Calculated properties

| crystal | symmetry | case | theory | calculated smallest direct gap [eV] |
|---|---|---|---|---|
| Cu4GeHg2S8Si | #6 | +0.5% [100] uniaxial strain | CAM-B3LYP | 4.275 |